First-principles data

1. RbYbSb (space group P4/nmm): r²SCAN+rVV10 nearest-neighbour bond length d(Yb–Sb) 3.13 angstrom, nearest-neighbour bond length d(Rb–Sb) 3.72 angstrom
2. Cs2RhF6 (space group I4/mmm): r2SCAN valence-band hole effective mass within the ab plane 38 m0, m*_h,∥c 48 m0
3. PuBr₃ (plutonium tribromide) (space group C2/m): r²SCAN+rVV10 Bader volume averaged over Pu sites 20.5 Å^3, Bader volume averaged over Br sites 32.6 Å^3
4. TaTiCaNaO₆ (space group Pc): HSE06 theoretical band gap 4.09 eV
5. NpCsBr₄ (space group Cmcm): r²SCAN+rVV10 mean atomic volume 40.0 Å^3/atom
6. Sc₆SiTe₃Se₂ (space group C2/m): r2SCAN theoretical band gap 0.00 eV
7. MoV₃Ta₂ (space group R-3m): r2SCAN mean imaginary dielectric constant ε₂ due to interband transitions at wavelengths of 800 to 2500 nm 38
8. Sr3CaLa2Te6 (space group C2/m): r²SCAN+rVV10 Bader volume averaged over Sr sites 20.3 Å^3, Bader volume averaged over Ca sites 15.2 Å^3, Bader volume averaged over La sites 24.9 Å^3, Bader volume averaged over Te sites 48.6 Å^3
9. Ir₃Y₂Si (space group R-3m): r2SCAN interband ε_2 at 3 eV 15, interband ε_2 at 5 eV 8.4
10. Ba2CeBe2P4 (space group C2/m): r2SCAN magnitude of C_Q(Be) 0.117 MHz, highest-frequency Be NQR line 0.064 MHz
11. AlInSrGe₂ (space group P3m1): r2SCAN 450 nm reflectance 55 %, 550 nm reflectance 48 %, 633 nm reflectance 48 %, 650 nm reflectance 48 %
12. TiBa₄P₄ (space group P4₂/nmc): r²SCAN+rVV10 energy separation between the two highest valence bands 0.00 eV
13. InMg₂Ca₃ (space group Cmmm): r2SCAN 5s orbital population per In atom (occupied states) 1.7, DOS-weighted average of E − E_F over occupied In 5s states -5.16 eV, 5p orbital population per In atom (occupied states) 3.4, DOS-weighted average of E − E_F over occupied In 5p states -1.33 eV
14. In₃Ir₂ZrHf₂ (space group Amm2): r2SCAN average net Bader charge per Hf atom 1.63 e, average net Bader charge per Zr atom 1.59 e, average net Bader charge per Ir atom -1.96 e, average net Bader charge per In atom -0.32 e
15. ZrCuKCl₆ (space group P-31c): r²SCAN+rVV10 principal EFG component V_zz at the Cl site -4.69 ×10²¹ V/m², asymmetry parameter of the electric field gradient at Cl 0.89, magnitude of C_Q(Cl) 9.26 MHz, highest-frequency Cl NQR line 5.20 MHz
16. Ag₂ZrSc₃ (space group P4/mmm): r2SCAN elastic tensor component C11 130 GPa, elastic tensor component C12 51.0 GPa, elastic tensor component C13 65.1 GPa, elastic tensor component C33 110 GPa, elastic tensor component C44 49.9 GPa, elastic tensor component C66 34.4 GPa
17. Al₂Cs₂Si₃O₁₀ (space group Fdd2): r2SCAN nearest-neighbour bond length d(Si–O) 1.61 angstrom, nearest-neighbour bond length d(Al–O) 1.74 angstrom, nearest-neighbour bond length d(Cs–O) 3.10 angstrom
18. Sn₂Al₃CuY₃ (space group P-62m): r2SCAN shear elastic modulus 47.1 GPa, Young's modulus 118 GPa, Poisson's ratio σ 0.25, ρ_calc 5.49 g/cm³, hydrostatic bulk modulus 77.9 GPa, elastic anisotropy index Aᵁ 0.51
19. Al₁₆Ni₃La₄ (space group P4/mmm): r2SCAN 3p orbital population per Al atom (occupied states) 2.0, DOS-weighted average of E − E_F over occupied Al 3p states -3.28 eV
20. C₄H₇N₇O₄ (space group P-1): r²SCAN+rVV10 nearest-neighbour bond length d(H–N) 1.01 angstrom, nearest-neighbour bond length d(C–H) 1.09 angstrom, nearest-neighbour bond length d(O–N) 1.22 angstrom, nearest-neighbour bond length d(C–N) 1.31 angstrom, nearest-neighbour spacing d(N–N) 1.35 angstrom
21. Sn3TeSe3 (space group P21/m), 119Sn Mössbauer spectrum: r²SCAN+rVV10 average isomer shift relative to CaSnO₃ or SnO₂ 2.85 mm/s
22. SnLiBr₃ (space group Cmc2₁): r²SCAN+rVV10 shifted to the HSE06 gap direct absorption onset at α = 1 μm⁻¹ 3.65 eV, theoretical absorption threshold measured from the band-gap energy 0.10 eV, direct absorption onset at α = 10 μm⁻¹ 3.94 eV, direct optical absorption coefficient α at λ = 589 nm 0.00 per μm, maximum theoretical PV efficiency for a 0.5-micrometer-thick absorber (direct absorption only) 0.7 %
23. Ti₃Sb (space group Cmcm): r2SCAN volume dependence of the magnetic moment, ∂ln m/∂ln V 4.60, hydrostatic bulk modulus 117 GPa
24. V2Pd4Pt3 (space group C2/m): r2SCAN elastic tensor component C46 7.1 GPa
25. ZrPb₄Sb₃O₁₃ (space group R3m): r2SCAN perceptual lightness L* 42, a* (CIELAB colour) -1, b* value -5, C*_ab 5
26. Ti3AlN (space group Cmcm): r2SCAN unscreened intraband plasma energy 3.53 eV, unscreened plasma energy (minimum over polarisation directions) 1.87 eV, lowest plasmon excitation energy 15.92 eV, opaque-surface solar absorptance α_sol 47 %, daylight transmission at 10 nm thickness 25 %, width of the photon-energy range with hyperbolic dispersion 0.00 eV
27. Ir₃CrTi₄ (space group P4/mmm): r2SCAN magnetic moment at the Cr site 1.00 μ_B
28. PdSr₂Ge (space group Amm2): r2SCAN enthalpy of formation -0.67 eV per atom
29. Hg₂AgCs₂Br₈ (space group C2/m): r²SCAN+rVV10 unscreened plasma frequency 1.16 eV, √⟨v_F²⟩ 3.20 ×10⁵ m/s, interconnect figure of merit ρλ 117 ×10⁻¹⁶ Ω m², min. plasma freq. 0.03 eV, ω_p,max 2.01 eV, ρλ along the most favorable axis 38.9 ×10⁻¹⁶ Ω m²
30. YB (space group P4/mmm): r2SCAN shear elastic modulus 55.6 GPa, Young's modulus 133 GPa, Poisson's ratio σ 0.19, ρ_calc 4.47 g/cm³, hydrostatic bulk modulus 71.0 GPa, elastic anisotropy index Aᵁ 0.52
31. InPd₂Ba₂ (space group Fdd2): r2SCAN 450 nm reflectance 44 %, 550 nm reflectance 47 %, 633 nm reflectance 54 %, 650 nm reflectance 56 %
32. Cs3(HSeO4)(SeO4) (space group P21/m): r2SCAN 5p orbital population per Cs atom (occupied states) 6.0, occupied Cs 5p band centre relative to the VBM -5.71 eV, 1s orbital population per H atom (occupied states) 0.4, occupied H 1s band centre relative to the VBM -7.00 eV, 4p orbital population per Se atom (occupied states) 1.4, occupied Se 4p band centre relative to the VBM -4.90 eV